| Formula | Case | Functional | Remark | Quadrupole coupling C_Q of ⁷¹Ga [MHz] |
|---|---|---|---|---|
| InGaZnO4 in the amorphous state | Ga atom (bonded to 5 O; to 4 O without the defect; 2.48 Å from the defect) at interstitial H (charge -1; as a hydroxyl; nearest metals Zn at 2.3 Å, Ga at 2.5 Å, Zn at 2.8 Å, Ga at 2.9 Å and Ga at 3.2 Å) | HSE06 on r2SCAN geometries | such values missed their lab check; a learned potential made the glass; it may ionize in a larger cell; metals trap two of the electrons, and in HSE06 such forms are almost never as stable as charge +1; includes a lasting rearrangement of the glass | 30.8 |
| Ga2O3 in the amorphous state | Ga atom (bonded to 5 O; 3.79 Å from the defect) at interstitial H (charge -1; as H on metal; nearest metals Ga at 1.5 Å, Ga at 2.3 Å, Ga at 3.0 Å, Ga at 3.4 Å and Ga at 3.5 Å) | HSE06 on r2SCAN geometries | such values missed their lab check; a learned potential made the glass; usually not the lowest form at this charge; includes a lasting rearrangement of the glass; the sign means little, as η is near 1 | 15.8 |
| amorphous indium gallium zinc oxide with an atomic ratio of In:Ga:Zn = 1:2:1 | Ga atom (bonded to 4 O; 3.06 Å from the defect) (the lower in coupling of 2 such) at interstitial H (charge +1; as a hydroxyl; nearest metals Ga at 2.4 Å, Ga at 2.4 Å, Zn at 2.4 Å, Ga at 2.7 Å and Zn at 2.8 Å) | HSE06 on r2SCAN geometries | such values missed their lab check; a learned potential made the glass | 12.1 |